Simulation summary

## Ni4Cu3 (I4/mmm), +1.5% biaxial strain in the (001) plane, other dimensions held
DFT (r2SCAN) results
net magnetic moment μ: 0.36 μ_B/atom

## Ag3AlGa2S6 (P31c), +1.6% uniaxial strain along [11-20]
DFT (PBEsol) results
CBM effective mass: 0.34 m₀

## Sn8GeC7 (P-4)
DFT (PBEsol) results
heat of formation: 0.83 eV atom⁻¹

## CrVB2 (Amm2)
TM results
calculated VBM–CBM gap: 0.00 eV